Calculated properties

HSE06 ΔSCF on r2SCAN+rVV10 geometries predicts that an N atom (in C8H24N4Zr; bonded to 2 C and Zr, and to Si of the surface) of reacted Zr(NMe2)4 (split into C6H18ClN3Zr (with Cl from the slab, with no bond to the surface) and C2H6N (on Si)) on Si(100)-(2×1) with two Cl atoms per dimer, one at each end (coverage 0.85 × 10¹⁴ cm⁻²) (remark: its lab check passed, but had no case like this; other products may be lower) has a core-level N 1s binding energy (from the vacuum level of the adsorbate-free surface, calibrated to one measured line) of 404.12 eV.

HSE06 on r2SCAN+rVV10 geometries predicts that zb-Al0.75Sc0.25N with 6.25% of the cations replaced by Zn and 2.08% of the N sites left vacant for charge compensation (zero stress, one Al33Sc12Zn3N47 special quasirandom structure (SQS)) (remark: this method missed its lab check) has a calculated band gap (counting any defect levels) of 1.54 eV.

r2SCAN+rVV10//rev-vdW-DF2 gives the reaction Ru(acac)2(CO)2(g) + Al(CH3)3(g) → RuAl(s) + 1/2 CH3CHCHC(CH3)O(g) + 3 CH3CCH(g) + 3/2 HCHO(g) + 2 CO(g) + 2 H2O(g) (acac: acetylacetonate) (remark: this method missed its lab check, putting depositions too far uphill) an electronic reaction energy of 9.25 eV, a reaction free energy with each gas at 1 bar (200 °C) of 3.63 eV, a reaction free energy with each gas at 1 bar (300 °C) of 2.57 eV and a reaction free energy with each gas at 1 bar (400 °C) of 1.52 eV.

harmonic transition-state theory on RPBE//rev-vdW-DF2 predicts that SiBr2Cl2* dissociation to SiBr2Cl* + Cl* over Si-terminated TiSi(210) (lattice constants b < c < a) (remark: only an estimate, as no saddle converged; the reactant is unbound in this method, so this means little) has a log10 of the forward rate constant in s⁻¹ (200 °C) of 7.0, a log10 of the forward rate constant in s⁻¹ (300 °C) of 7.9 and a log10 of the forward rate constant in s⁻¹ (400 °C) of 8.6.

r2SCAN-D4//ωB97X-D3(BJ) gives the gas-phase dissociative electron attachment e⁻ + CH2FCF3 → CF3CH2⁻ + F (parent molecule: 1,1,1,2-tetrafluoroethane) (remark: not checked against measurements) a thermochemical threshold energy at 0 K of 3.21 eV.

r2SCAN predicts that Re replacing Si in β-Si3N4 (most favourable atomic arrangement for each defect charge) (remark: the supercell may bias an open shell's anisotropy; not checked against measurements) has a lowest principal value of the elastic dipole (positive if it expands the crystal) (charge 0) of 5.2 eV, a middle principal value of the elastic dipole (positive if it expands the crystal) (charge 0) of 15.2 eV and a highest principal value of the elastic dipole (positive if it expands the crystal) (charge 0) of 18.4 eV.

PBEsol gives L12 Ni3Ge (r2SCAN-relaxed structure) a product ρλ of resistivity and mean free path (constant mean free path) of 28.0 ×10⁻¹⁶ Ω m².

r2SCAN predicts that an In atom (bonded to 6 O; 3.05 Å from the defect) at interstitial H (charge -1; as H on metal; nearest metals Zn at 1.7 Å, In at 2.0 Å, In at 3.0 Å, Zn at 3.1 Å and In at 3.5 Å) in amorphous mixed oxide of indium, gallium and zinc in the atomic proportions 5:1:3 (remark: not checked against measurements; a learned potential made the glass; usually not the lowest form at this charge; without the cell's charged background, about 0.2 eV higher per unit of positive charge; with the core hole its sign may differ) has an initial-state In 1s binding-energy shift (relative to its element's mean in the defect-free film) of -0.10 eV and an initial-state In 1s binding-energy shift (relative to the same atom without the defect) of 0.00 eV.